The initial uptake of methoxo(methyl)bis(methylcyclopentadienyl)hafnium after the inhibitor acetylacetone (enol) (100 Pa; a layer with a one-molecule gap in each cell wherever it stays) on clean tungsten (110) versus OH-terminated amorphous SiO$_{2}$ (4.1 OH/nm²) (P$_{prec}$ = 10 Pa) was studied in transition-state theory on r2SCAN+rVV10 (no better than guessing on published processes) (remark: this method missed its lab check on sticking probabilities; first steps on ideal surfaces, not a film's selectivity; one patch of a glass that a learned potential made; the limits are for a further step that takes 1 s or no time; the reference surface relaxed to a lower form; the slab has a lower form; this approach missed its lab check on selectivity; uptake on W(110) may be too low), where its lower limit of log10 of the uptake rate on W(110) over that on SiO2 (250 °C) equals -14.0, its lower limit of log10 of the uptake rate on W(110) over that on SiO2 (350 °C) equals -14.0, its upper limit of log10 of the uptake rate on W(110) over that on SiO2 (250 °C) equals 0.8 and its upper limit of log10 of the uptake rate on W(110) over that on SiO2 (350 °C) equals -0.9.